First-principles data

According to HSE06, wolframite-type ScTaO$_4$ has a theoretical bandgap energy of 5.83 eV.